First-principles data

At the HSE03 level, intermetallic Nb₅Au (space group P1̄) shows a density of states within about 0.4 eV of the Fermi energy of 0.774 states/eV per atom. At the DFT (r2SCAN) level, O_B (6-fold site) in zirconium iridium boride ZrIr₃B₄ (space group P6₃/m) (1 of 16 replaced) shows a density of states within about 0.4 eV of the Fermi energy of 0.217 states/eV per atom. At the DFT (PBEsol) level, the (11-20) surface of Hg2Zn3SeTe4 (space group R3m) (6.5 Å film) shows a surface energy γ of 0.27 J/m2. According to DFT (PBEsol), Pb_As (site 2 of 3) in strontium platinum copper arsenide Sr₂PtCu₃As₄ (space group P4̄m2) (6.25% Pb doping) has a density of states within about 0.4 eV of the Fermi energy of 0.367 states/eV per atom. According to DFT (r2SCAN), Snᵢ× in intermetallic CuRh₂Sn₂ (space group Pmma) (30-site supercell) has a density of states within about 0.4 eV of the Fermi energy of 0.418 states/eV per atom. At the hybrid DFT (HSE06) level, a nanosheet of thallium zirconium bromide Tl₂ZrBr₆ (space group R3̄) (3-layer) shows a calculated lowest direct bandgap of 3.700 eV. According to HSE12+SOC, the (001) surface of YAl (space group Cmcm) (4.4 Å film) has a calculated bandgap of 0.00 eV. At the optPBE-vdW level, Ti4In9Hg (space group Pm) (close pair) (remark: doubtful: it includes the strain energy of another functional's geometry) shows an E(pair) − E(isolated defects) of 0.016 eV. At the DFT (r2SCAN) level, the calcium magnesium vanadium oxide CaMg₂V₂O₈ (space group R3m) (remark: doubtful) shows a me* of 4.96 m_0. At the DFT (r2SCAN) level, the (110) surface of MgAgBi (space group F-43m) (16.4 Å film) shows a surface energy γ of 0.55 J/m2. At the DFT (r2SCAN) level, Sc4Hf4BiAs3 (space group I4mm) shows a ΔHf of -0.82 eV per atom. At the HSEsol level, a slab cut parallel to the (100) plane of cesium bismuth fluoride CsBi₂F₇ (around 7 Å in thickness, indices relative to the ordered structure's axes) shows a calculated bandgap of 4.97 eV. According to hybrid DFT (HSE06), a (112̄0)-oriented surface of TlMnAsI₆ (space group P312) (d_slab = 11.0 Å) has a largest single-site spin moment (m_max) of 4.496 μB. According to HSE06+D3(BJ), a sheet of In2Ga2Se5Te (space group Cm) (2 layers) has a calculated lowest direct bandgap of 0.300 eV. According to SevenNet-0 (machine-learned potential), a (110)-oriented surface of intermetallic Ta₃WMo₂ (space group P4/mmm) (d_slab = 9.0 Å) has a surface energy γ of 2.69 J/m2. According to HISS, a (010)-oriented surface of strontium silicide Sr₅Si₄ (space group C2/m) (d_slab = 9.6 Å) (remark: doubtful: it includes the strain energy of another functional's geometry) has a surface energy γ of 0.88 J/m2. According to hybrid DFT (HSE06), Pb_Au (site 2 of 2) in thallium gold sulfide Tl₂Au₄S₃ (space group Pmmn) (1 of 16 replaced) (remark: doubtful: it includes the strain energy of another functional's geometry) has a ΔE_sub of 1.11 eV. According to DFT (r2SCAN), Ca_Pd× in intermetallic Ca₂RhPd (space group Fm3̄m) (32-site supercell) has an average outward movement of the atoms coordinating the defect site of 0.166 Å and a largest displacement magnitude among host-lattice atoms of 0.166 Å. According to hybrid DFT (HSE06), a (100)-oriented surface of cesium sodium tantalum sulfide CsNa₂TaS₄ (space group I4̄2m) (d_slab = 3.6 Å) has a surface energy γ of 0.24 J/m2. According to hybrid DFT (HSE06), Co_Au× in strontium cobalt gold nitride Sr₂CoAuN (space group P4/mmm) (30-site supercell) (remark: doubtful) has a total spin moment ms of the cell of 1.758 μB and a largest single-site spin moment (m_max) of 1.927 μB. At the DFT (r2SCAN) level, Co_Si× (site 1 of 3) in manganese cobalt silicide Mn₃Co₈Si₅ (space group Pm3̄m) (vs. pure elements, 32 atoms/cell) shows a ΔEf of 0.70 eV. According to DFT (r2SCAN), a (101̄0)-oriented surface of Ga₆SbAs₅ (space group P31m) (d_slab = 6.1 Å) has a valence band maximum below the vacuum level of 5.41 eV. At the DFT (PBEsol) level, V_Ca× in intermetallic CaPdNiAl₅ (space group Imm2) (32-site supercell) shows a density of states within about 0.4 eV of the Fermi energy of 0.397 states/eV per atom. According to PET-OMat-S (machine-learned potential), intermetallic La₄YIn₅ (space group P4/mmm) has a Hill shear modulus of 16.91 GPa, a Hill Young's modulus EH of 45.46 GPa, a C11 of 53.72 GPa, a C12 of 46.17 GPa, a C13 of 44.86 GPa and a C33 of 59.34 GPa. At the RS-DDH level, Be_Mg in magnesium platinum oxide MgPt₃O₆ (space group Cmmm) (1 of 4 replaced) shows a calculated largest eigenvalue gap in the neighborhood of the Fermi level of 1.011 eV and a calculated occupied-unoccupied gap of 1.011 eV. At the TM level, As_S (next to 4 Bi) in strontium bismuth sulfide SrBi₂S₄ (space group Cmcm) (1 of 16 replaced) shows a total spin moment ms of the cell of 1 μB. At the hybrid DFT (HSE06) level, V_O× (next to 1 Al, 1 Ga and 2 Ni) in nickel gallium aluminum oxide NiGaAlO₄ (space group Imma) (28-site supercell) (remark: not the ground state) shows a calculated largest eigenvalue gap in the neighborhood of the Fermi level of 2.234 eV, a calculated occupied-unoccupied gap of 2.234 eV, a total spin moment ms of the cell of 8 μB and a largest single-site spin moment (m_max) of 1.719 μB. At the r2SCAN+D3(BJ)-ATM level, a (010)-oriented surface of Ag₂GeSbS₄ (space group Pmn2₁) (d_slab = 12.0 Å) shows a density of states within about 0.2 eV of the Fermi energy of 0.132 states/eV per atom. At the HISS level, V_In× in intermetallic Sc₄Ir₂In (space group R3̄m) (49-site supercell) shows a density of states within about 0.4 eV of the Fermi energy of 0.474 states/eV per atom. According to HSEsol, a (111)-oriented surface of L12 PtNi₃ (space group Pm3̄m) (d_slab = 4.2 Å) (remark: doubtful: it includes the strain energy of another functional's geometry) has a surface energy γ of 1.63 J/m2. According to hybrid DFT (HSE06), the hafnium tantalum aluminum carbide Hf₂Ta₂AlC₃ (space group P6₃/mmc) has a density of states within about 0.4 eV of the Fermi energy of 0.213 states/eV per atom, a Hill shear modulus of 170.6 GPa, a Hill Young's modulus EH of 407.3 GPa, a C11 of 459.8 GPa, a C12 of 105.4 GPa and a C13 of 116.8 GPa. At the DFT (r2SCAN) level, the (010) surface of Au2Ag7Ga2 (space group C2/m) (4.0 Å film) (remark: doubtful) shows a density of states within about 0.2 eV of the Fermi energy of 0.363 states/eV per atom.